ordered WSe0.5Te1.5 (#8), ultrathin sheet, 1 layer | HSE06 (remark: doubtful) | E_vac − E_VBM 4.94 eV
AgCrO3F (#12), ultrathin sheet, 2 layers | HSEsol | E_vac − E_VBM 8.83 eV
CsAgTeS3 (P21/c), (001) surface, 8.2 Å film | LDA | E_vac − E_VBM 5.09 eV
CsHgBiF6 (P312), (11-20) surface, 9.4 Å film | PBEsol | E_vac − E_VBM 6.54 eV
silver aluminum selenide(11-20) surface (#156), 7.4 Å film | SCAN | E_vac − E_VBM 6.00 eV
ordered PtSe1.4Te0.6 (#8), ultrathin sheet, 2 layers | HSE06+D3(BJ) (remark: doubtful: this k-mesh is coarse for a metal) | E_vac − E_VBM 5.35 eV
WMoTe3Se, sheet | PBE0@PBE (remark: doubtful) | E_vac − E_VBM 5.24 eV
KIrS2 (R3m), (11-20) surface, 12.9 Å film | PBEsol | E_vac − E_VBM 3.39 eV
Hg3S2Te(010) surface (#9), 6.5 Å film | r²SCAN | E_vac − E_VBM 5.49 eV
ordered Sn0.25Si0.25Ge0.5(110) surface (#44), 11.8 Å film, hydrogen-capped | r²SCAN | E_vac − E_VBM 4.61 eV
Ga6P5Sb (Cm), (010) surface, 17.6 Å film | HISS | E_vac − E_VBM 5.31 eV
Na3H2I (Immm), (010) surface, 9.4 Å film | HSE06 | E_vac − E_VBM 5.58 eV
Sr2V2O7, (110) film, about 12 Å thick (on the ordered crystal's own axes), with Se for the outermost O | r²SCAN | E_vac − E_VBM 6.54 eV
ordered GaTe0.25Se0.25S0.5 (#6), ultrathin sheet, 1 layer | LDA (remark: doubtful) | E_vac − E_VBM 5.53 eV
4H-PbI2 (P63mc), sheet, 2 layers | HSE06@PBE | E_vac − E_VBM 6.75 eV
scandium bismuth sulfide ScBi3S6 (#11), (010) surface plane, 7.7 Å film | PBEsol | E_vac − E_VBM 5.53 eV